First-principles data

* Sr3Au2Al9 (space group Immm): DFT-r2SCAN unscreened Drude plasma frequency ħω_p 4.05 eV, smallest eigenvalue of the unscreened plasma frequency tensor 3.42 eV, lowest plasmon energy ħω_pl 13.43 eV, negative of the ratio of the real to the imaginary part of the permittivity at 633 nm 0.08, total solar absorptance of an opaque surface 38 %, daylight transmission at 10 nm thickness 19 %
* Hf3Mn2Ni (space group P4/mmm): DFT-r2SCAN unscreened Drude plasma frequency ħω_p 3.66 eV, lowest plasmon energy ħω_pl 16.35 eV, total solar absorptance of an opaque surface 44 %, daylight transmission at 10 nm thickness 25 %, width of the hyperbolic region 0.00 eV, mean imaginary dielectric constant ε₂ due to interband transitions at wavelengths of 800 to 2500 nm 36
* Nb5GaGe2 (space group I4/mcm): DFT-r2SCAN unscreened Drude plasma frequency ħω_p 2.87 eV, smallest eigenvalue of the unscreened plasma frequency tensor 2.60 eV, lowest plasmon energy ħω_pl 20.15 eV, total solar absorptance of an opaque surface 43 %, daylight transmission at 10 nm thickness 20 %, width of the hyperbolic region 0.00 eV
* V2FeRu3 (space group P4/mmm): DFT-r2SCAN unscreened Drude plasma frequency ħω_p 3.91 eV, smallest eigenvalue of the unscreened plasma frequency tensor 3.19 eV, lowest plasmon energy ħω_pl 10.57 eV, total solar absorptance of an opaque surface 38 %, daylight transmission at 10 nm thickness 9 %, width of the hyperbolic region 0.00 eV
* MgCoNiGa (space group F-43m): DFT-r2SCAN unscreened Drude plasma frequency ħω_p 4.49 eV, lowest plasmon energy ħω_pl 15.95 eV, negative of the ratio of the real to the imaginary part of the permittivity at 633 nm 0.41, total solar absorptance of an opaque surface 43 %, daylight transmission at 10 nm thickness 31 %, mean imaginary dielectric constant ε₂ due to interband transitions at wavelengths of 800 to 2500 nm 25
* SrCaIrGa (space group R3m): r²SCAN+rVV10 unscreened Drude plasma frequency ħω_p 3.47 eV, smallest eigenvalue of the unscreened plasma frequency tensor 3.12 eV, lowest plasmon energy ħω_pl 6.96 eV, total solar absorptance of an opaque surface 42 %, daylight transmission at 10 nm thickness 34 %, width of the hyperbolic region 0.00 eV
* MoNiRu2 (space group P4/mmm): DFT-r2SCAN unscreened Drude plasma frequency ħω_p 5.98 eV, smallest eigenvalue of the unscreened plasma frequency tensor 5.68 eV, lowest plasmon energy ħω_pl 10.01 eV, negative of the ratio of the real to the imaginary part of the permittivity at 633 nm 0.22, total solar absorptance of an opaque surface 28 %, daylight transmission at 10 nm thickness 7 %
* CaLa2N (space group R3m): r²SCAN+rVV10 unscreened Drude plasma frequency ħω_p 1.44 eV, smallest eigenvalue of the unscreened plasma frequency tensor 1.32 eV, lowest plasmon energy ħω_pl 7.45 eV, negative of the ratio of the real to the imaginary part of the permittivity at 633 nm 0.44, total solar absorptance of an opaque surface 49 %, daylight transmission at 10 nm thickness 53 %
* Sr2Rh3ZnSn4 (space group P-4m2): DFT-r2SCAN unscreened Drude plasma frequency ħω_p 4.37 eV, smallest eigenvalue of the unscreened plasma frequency tensor 3.20 eV, lowest plasmon energy ħω_pl 11.95 eV, negative of the ratio of the real to the imaginary part of the permittivity at 633 nm 0.40, total solar absorptance of an opaque surface 37 %, daylight transmission at 10 nm thickness 37 %
* Sm2Pd2Cd (space group P4/mbm): DFT-r2SCAN unscreened Drude plasma frequency ħω_p 3.81 eV, smallest eigenvalue of the unscreened plasma frequency tensor 3.58 eV, lowest plasmon energy ħω_pl 10.96 eV, negative of the ratio of the real to the imaginary part of the permittivity at 633 nm 0.23, total solar absorptance of an opaque surface 40 %, daylight transmission at 10 nm thickness 33 %
* Pt3CuSn (space group C2/c): DFT-r2SCAN unscreened Drude plasma frequency ħω_p 5.58 eV, smallest eigenvalue of the unscreened plasma frequency tensor 5.15 eV, negative of the ratio of the real to the imaginary part of the permittivity at 633 nm 0.37, total solar absorptance of an opaque surface 36 %, daylight transmission at 10 nm thickness 29 %, width of the hyperbolic region 0.00 eV
* LaPtCuSn2 (space group I-4m2): DFT-r2SCAN unscreened Drude plasma frequency ħω_p 5.12 eV, smallest eigenvalue of the unscreened plasma frequency tensor 4.78 eV, lowest plasmon energy ħω_pl 12.69 eV, total solar absorptance of an opaque surface 46 %, daylight transmission at 10 nm thickness 33 %, width of the hyperbolic region 0.00 eV
* YAg8In3 (space group P3m1): DFT-r2SCAN unscreened Drude plasma frequency ħω_p 3.70 eV, smallest eigenvalue of the unscreened plasma frequency tensor 3.63 eV, lowest plasmon energy ħω_pl 9.38 eV, negative of the ratio of the real to the imaginary part of the permittivity at 633 nm 1.2, total solar absorptance of an opaque surface 23 %, daylight transmission at 10 nm thickness 23 %
* NbPd9Zn2 (space group P4/mmm): DFT-r2SCAN unscreened Drude plasma frequency ħω_p 3.80 eV, smallest eigenvalue of the unscreened plasma frequency tensor 2.72 eV, negative of the ratio of the real to the imaginary part of the permittivity at 633 nm 0.15, total solar absorptance of an opaque surface 37 %, daylight transmission at 10 nm thickness 14 %, width of the hyperbolic region 0.00 eV
* V2PtC (space group P63/mmc): DFT-r2SCAN unscreened Drude plasma frequency ħω_p 5.01 eV, smallest eigenvalue of the unscreened plasma frequency tensor 3.60 eV, lowest plasmon energy ħω_pl 11.77 eV, negative of the ratio of the real to the imaginary part of the permittivity at 633 nm 0.17, total solar absorptance of an opaque surface 36 %, daylight transmission at 10 nm thickness 15 %
* Ti3Ir5 (space group Cmmm): DFT-r2SCAN unscreened Drude plasma frequency ħω_p 3.68 eV, smallest eigenvalue of the unscreened plasma frequency tensor 3.57 eV, lowest plasmon energy ħω_pl 12.95 eV, total solar absorptance of an opaque surface 41 %, daylight transmission at 10 nm thickness 11 %, width of the hyperbolic region 0.00 eV
* La2Pd5Pt5 (space group Pmmm): DFT-r2SCAN unscreened Drude plasma frequency ħω_p 4.38 eV, smallest eigenvalue of the unscreened plasma frequency tensor 3.68 eV, lowest plasmon energy ħω_pl 22.22 eV, negative of the ratio of the real to the imaginary part of the permittivity at 633 nm 0.26, total solar absorptance of an opaque surface 37 %, daylight transmission at 10 nm thickness 20 %
* PrTiGe (space group P4/nmm): DFT-r2SCAN unscreened Drude plasma frequency ħω_p 1.64 eV, lowest plasmon energy ħω_pl 14.80 eV, total solar absorptance of an opaque surface 52 %, daylight transmission at 10 nm thickness 26 %, mean imaginary dielectric constant ε₂ due to interband transitions at wavelengths of 800 to 2500 nm 24
* Pd3Cu2In (space group Cmmm): DFT-r2SCAN unscreened Drude plasma frequency ħω_p 5.94 eV, smallest eigenvalue of the unscreened plasma frequency tensor 5.13 eV, negative of the ratio of the real to the imaginary part of the permittivity at 633 nm 0.41, total solar absorptance of an opaque surface 34 %, daylight transmission at 10 nm thickness 28 %, width of the hyperbolic region 0.00 eV
* Ta2PdSe4S2 (space group C2/m): r²SCAN+rVV10 unscreened Drude plasma frequency ħω_p 1.74 eV, smallest eigenvalue of the unscreened plasma frequency tensor 0.26 eV, lowest plasmon energy ħω_pl 20.84 eV, total solar absorptance of an opaque surface 64 %, daylight transmission at 10 nm thickness 41 %, width of the hyperbolic region 0.35 eV
* ThV2Si2C (space group P4/mmm): DFT-r2SCAN unscreened Drude plasma frequency ħω_p 2.79 eV, smallest eigenvalue of the unscreened plasma frequency tensor 1.97 eV, lowest plasmon energy ħω_pl 16.92 eV, total solar absorptance of an opaque surface 47 %, daylight transmission at 10 nm thickness 29 %, width of the hyperbolic region 0.00 eV
* LaYAu2Si2 (space group P-3m1): DFT-r2SCAN unscreened Drude plasma frequency ħω_p 2.88 eV, smallest eigenvalue of the unscreened plasma frequency tensor 1.75 eV, lowest plasmon energy ħω_pl 13.73 eV, negative of the ratio of the real to the imaginary part of the permittivity at 633 nm 0.21, total solar absorptance of an opaque surface 49 %, daylight transmission at 10 nm thickness 39 %
* ScPt2Si3 (space group C2/m): DFT-r2SCAN unscreened Drude plasma frequency ħω_p 3.20 eV, smallest eigenvalue of the unscreened plasma frequency tensor 2.20 eV, lowest plasmon energy ħω_pl 19.27 eV, total solar absorptance of an opaque surface 50 %, daylight transmission at 10 nm thickness 25 %, width of the hyperbolic region 0.00 eV
* Y3PdZn3Si2 (space group P-62m): DFT-r2SCAN unscreened Drude plasma frequency ħω_p 2.83 eV, smallest eigenvalue of the unscreened plasma frequency tensor 2.60 eV, lowest plasmon energy ħω_pl 14.25 eV, total solar absorptance of an opaque surface 50 %, daylight transmission at 10 nm thickness 25 %, width of the hyperbolic region 0.00 eV